First-principles data

| crystal | symmetry | system | method | result |
|---|---|---|---|---|
| CuAl2-type Cr2B | - | - | GGA-PBEsol | enthalpy of formation -0.42 eV/atom |
| AlGa4P2As3 | R3m | (0001) in-plane biaxial strain of +3% | GFN1-xTB (tight binding) | lowest ω_opt(Γ) (< 0 if imaginary) 39.93 cm-1 |
| PbB2GeO6 | R-3 | - | r2SCAN+rVV10 | enthalpy of formation -2.17 eV/atom |
| CdCu2SiSe4 | Pmn21 | strained +6.75% in shear between [100] and [001] | r2SCAN meta-GGA | lowest ω_opt(Γ) (< 0 if imaginary) 40.57 cm-1 |
| TiNbSi | I4/mmm | - | GGA-PBEsol | electronic density of states near the Fermi level (within about 0.2 eV) 0.667 states/eV per atom; VRH shear modulus G 88.70 GPa; Young's modulus (Voigt–Reuss–Hill average) 227.8 GPa; second-order elastic constant C11 244.6 GPa; second-order elastic constant C12 160.6 GPa; second-order elastic constant C13 106.3 GPa |
| Al6N5P | P31m | (0001) in-plane biaxial strain of +1.2% | GGA-PBEsol | atomic volume 11.9 A^3/atom |
| TiAs2O6F2 | P-3m1 | - | HSE06+D3 | mass density 3.517 g/cm^3; mean distance to the closest neighbouring atom 1.686 Å; cell length a 5.466 Å; unit-cell edge length c 6.052 Å; mean distance between the titanium site and the 6 closest atoms 1.923 Å |
| Ga2InZnSr | C2 | - | PET-OMat-S (machine-learned potential) | atomic volume 23.2 A^3/atom |